DFT results

1. V₃MoO₆ (R3̄), start: HSE06: spin-polarised G₀W₀@HSE06 E(lowest unoccupied d) − E_CBM (G₀W₀/HSE06) 0.00 eV
2. nickel germanate (Ni₂GeO₄) (Fd3̄m), start: HSE06: spin-polarised G₀W₀@HSE06 E(lowest unoccupied d) − E_CBM (G₀W₀/HSE06) 0.90 eV
3. AgSnF₆ (P1̄), start: HSE06: spin-polarised G₀W₀@HSE06 E(lowest unoccupied d) − E_CBM (G₀W₀/HSE06) 0.00 eV